Simulation summary

chlorinated monoclinic HfO2(-111), with 9.2 Cl per nm², reaction Hf* + 4 Cl* + pyridine(g) → Hf vacancy + HfCl4(py)(g) (py = pyridine) at a top Hf atom (originally bonded to 4 O and 3 Cl), 1.31 nm² cell by rev-vdW-DF2//r2SCAN+rVV10 (remark: not checked against measurements; includes the strain of a crowded layer; may include a rearrangement of the surface) => overall reaction energy, normalized per atom removed -0.14 eV
α-Al2O3 (0001), clean surface, reaction Al* + 3 Hacac(g) → Al vacancy holding 3 H + Al(acac)3(g) at a top Al atom (originally bonded to 3 O), A = 1.37 nm² per surface cell by HSE06-D3(BJ)//r2SCAN+rVV10 (remark: r2SCAN+rVV10 missed its lab check on which materials etch) => overall reaction energy, normalized per atom removed -2.82 eV
(10-14) facet of MgCl2, reaction Mg* + 2 Cl* + 2 PEt3(g) → Mg vacancy + MgCl2(PEt3)2(g) at a top Mg atom (originally bonded to 5 Cl), A = 1.56 nm² per surface cell by r2SCAN+rVV10 (remark: not checked against measurements) => overall reaction energy, normalized per atom removed 1.00 eV
a-GaF3, reaction Ga* + 3 F* + 2 HCl(g) → Ga vacancy + GaFCl2(g) + 2 HF(g) at a top Ga atom (originally bonded to 5 F), A = 1.39 nm² per surface cell by RPBE//r2SCAN+rVV10 (remark: r2SCAN+rVV10 missed its lab check on which materials etch; one site of one small amorphous model) => overall reaction energy, normalized per atom removed 0.93 eV
fluorinated β-Ga2O3(010), with 11.6 F per nm², reaction Ga* + 3 F* + SiI4(g) → Ga vacancy + GaF2I(g) + SiFI3(g) at a top Ga atom (originally bonded to 3 F and 2 O), 1.37 nm² cell by RPBE//r2SCAN+rVV10 (remark: r2SCAN+rVV10 missed its lab check on which materials etch; the surface is metastable, as it has a lower form) => overall reaction energy, normalized per atom removed 1.09 eV
fluorinated monoclinic HfO2(-111), with 18.3 F per nm², reaction Hf* + 4 F* + 2 Si(CH3)3(OCH3)(g) → Hf vacancy + HfF2(OCH3)2(g) + 2 SiF(CH3)3(g) at a top Hf atom (originally bonded to already come out onto the surface, 6.3 Å from its site, and has 6 F), in a rebuilt form of the surface, 1.31 nm² cell by r2SCAN+rVV10 (remark: this method missed its lab check on which materials etch; the surface has many rebuilt forms, and lower ones may exist; the surface is metastable, as it has a lower form) => overall reaction energy, normalized per atom removed 2.57 eV
(10-14) facet of NiCl2, reaction Ni* + 2 Cl* + 2 Hacac(g) → Ni vacancy + Ni(acac)2(g) + 2 HCl(g) at a top Ni atom (originally bonded to 5 Cl), A = 1.44 nm² per surface cell by r2SCAN+rVV10 (remark: this method missed its lab check on which materials etch; another spin state is close in energy) => overall reaction energy, normalized per atom removed 2.71 eV
beta-ZrF4 (-111), reaction Zr* + 4 F* + 4 HCl(g) → Zr vacancy + ZrCl4(g) + 4 HF(g) at a top Zr atom (originally bonded to 6 F), A = 1.80 nm² per surface cell by RPBE//r2SCAN+rVV10 (remark: r2SCAN+rVV10 missed its lab check on which materials etch) => overall reaction energy, normalized per atom removed 1.49 eV
bulk CuCl (space group F-43m), etch reaction CuCl(s) + CH3COOH(g) → Cu(CH3COO)(g) + HCl(g) by rev-vdW-DF2//r2SCAN+rVV10 (remark: only r2SCAN+rVV10 has a lab check's verdict) => overall reaction energy, normalized per atom removed 2.95 eV
HfF4(100), reaction Hf* + 4 F* + 4 Si(CH3)3(OCH3)(g) → Hf vacancy + Hf(OCH3)4(g) + 4 SiF(CH3)3(g) at a top Hf atom (originally bonded to 6 F), 1.52 nm² cell by HSE06-D3(BJ)//r2SCAN+rVV10 (remark: r2SCAN+rVV10 missed its lab check on which materials etch) => overall reaction energy, normalized per atom removed 2.90 eV
MnCl2(s) (space group R-3m), etch reaction MnCl2(s) + TMEDA(g) → MnCl2(TMEDA)(g) (TMEDA = tetramethylethylenediamine) by HSE06-D3(BJ)//r2SCAN+rVV10 (remark: only r2SCAN+rVV10 has a lab check's verdict) => overall reaction energy, normalized per atom removed 0.39 eV
amorphous AlOF, reaction Al* + 3 F* + 3 Zn(C2H5)2(g) → Al vacancy + Al(C2H5)3(g) + 3 ZnF(C2H5)(g) at a top Al atom (originally bonded to 4 F and 2 O), in a rebuilt form of the surface, 1.39 nm² cell by HSE06-D3(BJ)//r2SCAN+rVV10 (remark: r2SCAN+rVV10 missed its lab check on which materials etch; one site of one small amorphous model) => overall reaction energy, normalized per atom removed 7.49 eV
(11-20)-oriented α-AlF3, reaction Al* + 3 F* + 2 Al(CH3)3(g) → Al vacancy + 3 AlF(CH3)2(g) at a top Al atom (originally bonded to 5 F), A = 1.39 nm² per surface cell by HSE06-D3(BJ)//r2SCAN+rVV10 (remark: r2SCAN+rVV10 missed its lab check on which materials etch) => overall reaction energy, normalized per atom removed 3.37 eV
ZnF2(s) (space group P42/mnm), etch reaction ZnF2(s) + C2H6(g) → ZnF(C2H5)(g) + HF(g) by RPBE//r2SCAN+rVV10 (remark: only r2SCAN+rVV10 has a lab check's verdict) => overall reaction energy, normalized per atom removed 1.95 eV
fluorinated wurtzite ZnO(10-10), with 11.9 F per nm², reaction Zn* + 2 F* + 2 NH3(g) → Zn vacancy + ZnF2(NH3)2(g) at a top Zn atom (originally bonded to 4 F and 1 O), 1.34 nm² cell by RPBE//r2SCAN+rVV10 (remark: not checked against measurements; the surface is metastable, as it has a lower form) => overall reaction energy, normalized per atom removed 0.24 eV
(110) facet of MgF2, reaction Mg* + 2 F* + Sn(acac)2(g) → Mg vacancy + MgF(acac)(g) + SnF(acac)(g) at a top Mg atom (originally bonded to 5 F), A = 1.58 nm² per surface cell by ωB97M-V//r2SCAN+rVV10 (remark: r2SCAN+rVV10 missed its lab check on which materials etch) => overall reaction energy, normalized per atom removed 4.90 eV
SnF4(s) (space group I4/mmm), etch reaction SnF4(s) + 2 Hacac(g) → SnF2(acac)2(g) + 2 HF(g) by ωB97M-V//r2SCAN+rVV10 (remark: only r2SCAN+rVV10 has a lab check's verdict) => overall reaction energy, normalized per atom removed 0.89 eV
(100) facet of LiF, reaction Li* + F* + C2H6(g) → Li vacancy + Li(C2H5)(g) + HF(g) at a top Li atom (originally bonded to 5 F), A = 1.18 nm² per surface cell by RPBE//r2SCAN+rVV10 (remark: r2SCAN+rVV10 missed its lab check on which materials etch) => overall reaction energy, normalized per atom removed 6.00 eV
PdCl2(s) (space group Pnnm), etch reaction PdCl2(s) + CO(g) → PdCl2(CO)(g) by RPBE//r2SCAN+rVV10 (remark: only r2SCAN+rVV10 has a lab check's verdict) => overall reaction energy, normalized per atom removed -0.09 eV
(01-12) facet of InF3, reaction In* + 3 F* + 2 HNMe2(g) → In vacancy + InF(NMe2)2(g) + 2 HF(g) at a top In atom (originally bonded to 6 F), A = 1.17 nm² per surface cell by rev-vdW-DF2//r2SCAN+rVV10 (remark: r2SCAN+rVV10 missed its lab check on which materials etch) => overall reaction energy, normalized per atom removed 5.12 eV
a-HfF4, reaction Hf* + 4 F* + 2 Hhfac(g) → Hf vacancy + HfF2(hfac)2(g) + 2 HF(g) at a top Hf atom (originally bonded to 6 F), A = 1.39 nm² per surface cell by ωB97M-V//r2SCAN+rVV10 (remark: r2SCAN+rVV10 missed its lab check on which materials etch; one site of one small amorphous model) => overall reaction energy, normalized per atom removed 2.42 eV
NiO(s) (space group Fm-3m), etch reaction NiO(s) + 2 Hacnac(g) → Ni(acnac)2(g) + H2O(g) (acnac = 4-iminopent-2-en-2-olate) by ωB97M-V//r2SCAN+rVV10 (remark: only r2SCAN+rVV10 has a lab check's verdict) => overall reaction energy, normalized per atom removed 0.34 eV
(10-14) facet of CoCl2, reaction Co* + 2 Cl* + H(Me2amd)(g) → Co vacancy + CoCl(Me2amd)(g) + HCl(g) (Me2amd = N,N'-dimethylacetamidinate) at a top Co atom (originally bonded to 5 Cl), A = 1.49 nm² per surface cell by r2SCAN+rVV10 (remark: this method missed its lab check on which materials etch) => overall reaction energy, normalized per atom removed 2.94 eV
LaF3(s) (space group P-3c1), etch reaction LaF3(s) + CO(g) → LaF3(CO)(g) by RPBE//r2SCAN+rVV10 (remark: only r2SCAN+rVV10 has a lab check's verdict) => overall reaction energy, normalized per atom removed 2.14 eV